Simulation summary

[r2SCAN+rVV10] Fe2SeS [P4mm]: volume = 20 Å³ per atom
[r²SCAN] Cu3S2 [P-1, #2]: volume = 15 Å³ per atom